Q: What does DFT (r2SCAN) give for InNbTeO5(TeO3) (Pca21)?
A: The average on-site harmonic force constant for indium is 217 N/m, the average on-site harmonic force constant for niobium is 490 N/m, the average on-site harmonic force constant for tellurium is 416 N/m and the average on-site harmonic force constant for oxygen is 214 N/m.

Task: estimate the DFT (r2SCAN) result for rippite (KNbSi2O7).
Answer: elastic tensor component C11 268 GPa, elastic tensor component C12 123 GPa, elastic tensor component C13 50.7 GPa, elastic tensor component C33 113 GPa, elastic tensor component C44 46.1 GPa and elastic tensor component C66 75.7 GPa

Task: estimate the r2SCAN+U result for orthorhombic PbMnO(BO3) (Pnma, no. 62).
Answer: maximum phonon frequency 1332 cm^-1, frequency of the highest longitudinal optical (LO) mode at the Γ point 1332 cm^-1, mean phonon frequency 445 cm^-1, first-moment Debye temperature 853 K, largest phonon band gap 215 cm^-1 and vibrational zero-point energy 82.7 meV per atom

Q: What does HSE06+SOC give for p-type conduction in orthorhombic RhAsS (Pca21, no. 29)?
A: The thermopower S with 1e+18 carriers/cm³ at 600 K is 682 μV/K, the thermopower S with 1e+19 carriers/cm³ at 600 K is 484 μV/K, the thermopower S with 1e+20 carriers/cm³ at 600 K is 289 μV/K and the thermopower S with 1e+21 carriers/cm³ at 600 K is 119 μV/K.